Simulation summary

When the CH₃CH₂I* → CH₃CHI* + H* step on the (0001) facet of Ru precovered with 2.9 TMM per nm² (1.02 nm² cell, tmm: trimethylenemethane) is calculated with r²SCAN+rVV10//rev-vdW-DF2 (remark: the same calculation in rev-vdW-DF2 missed its lab check on clean surfaces' barriers; it binds differently on the clean surface; the clean surface's value is doubtful; further bonds break past the saddle), the transition-state energy relative to that on the clean surface, both referenced to the gas phase is 2.32 eV.